Q: What does an optimally tuned hybrid (PBE-based, with a spin-orbit correction) give for Ag4O5Te in C2/c, monoclinic?
A: The calculated lowest direct band gap minus fundamental band gap from the optimally tuned hybrid is 0.00 eV.

Task: estimate the an optimally tuned hybrid (PBE-based, with a spin-orbit correction) result for the cadmium indium tin oxide CdIn2SnO6 in R3, rhombohedral.
Answer: calculated lowest direct band gap minus fundamental band gap from the optimally tuned hybrid 0.06 eV

Task: estimate the an optimally tuned hybrid (PBE-based, with a spin-orbit correction) result for AsBe2Ge2P3 in C2, monoclinic.
Answer: calculated lowest direct band gap minus fundamental band gap from the optimally tuned hybrid 0.35 eV

Task: estimate the an optimally tuned hybrid (PBE-based, with a spin-orbit correction) result for zinc oxide (ZnO).
Answer: calculated lowest direct band gap minus fundamental band gap from the optimally tuned hybrid 0.00 eV

Task: estimate the an optimally tuned hybrid (PBE-based, with a spin-orbit correction) result for Cu2Ga2STe3 in C2, monoclinic.
Answer: calculated lowest direct band gap minus fundamental band gap from the optimally tuned hybrid 0.00 eV

Q: What does an optimally tuned hybrid (PBE-based, with a spin-orbit correction) give for IKO6Pb in P312, trigonal?
A: The calculated lowest direct band gap minus fundamental band gap from the optimally tuned hybrid is 0.08 eV.

Task: estimate the an optimally tuned hybrid (PBE-based, with a spin-orbit correction) result for Ag2Ga2S3Te in C2, monoclinic.
Answer: calculated lowest direct band gap minus fundamental band gap from the optimally tuned hybrid 0.00 eV

Task: estimate the an optimally tuned hybrid (PBE-based, with a spin-orbit correction) result for the silver magnesium indium selenide AgMg2InSe4 in Cm, monoclinic.
Answer: calculated lowest direct band gap minus fundamental band gap from the optimally tuned hybrid 0.00 eV